First-principles data

When the reaction O-H* + SnMe4 → O-SnMe3* + CH4 (first ligand exchange) on α-cristobalite SiO2(101) with 4.9 single silanols per nm² (1.63 nm² cell) is calculated with transition-state theory on HSE06-D3(BJ)//r2SCAN+rVV10 with a ωB97M-V cluster correction (remark: r2SCAN+rVV10 missed its lab check on barriers), the log10 of the rate constant (s⁻¹) for reaction from the adsorbed state at 100 °C is -4.7, the log10 of the rate constant (s⁻¹) for reaction from the adsorbed state at 200 °C is -1.2, the log10 of the rate constant (s⁻¹) for reaction from the adsorbed state at 300 °C is 1.0 and the log10 of the rate constant (s⁻¹) for reaction from the adsorbed state at 400 °C is 2.6.

When the etch step (*N)2(*NH)Si(OH) + HF(g) + NH3(g) → (*N)2(*NH)SiF + H2O(g) + NH3(g) (HF replacing OH, with NH3 as the proton's relay) on β-Si3N4(0001) with 6.0 OH and 6.0 NH per nm² (1.50 nm² cell) is calculated with transition-state theory on HSE06-D3(BJ)//r2SCAN+rVV10 with a ωB97M-V cluster correction (remark: r2SCAN+rVV10 missed its lab check on barriers; a higher saddle may lie on the way; a lower path may exist; a proton is already shared or passed in the adsorbed state; the saddle covers only a later part of the step; the surface is metastable, as it has a lower form), the log10 of the rate constant in s⁻¹ for reaction from the adsorbed state at 25 °C is -12.0, the log10 of the rate constant in s⁻¹ for reaction from the adsorbed state at 250 °C is -1.4 and the log10 of the rate constant in s⁻¹ for reaction from the adsorbed state at 600 °C is 4.3.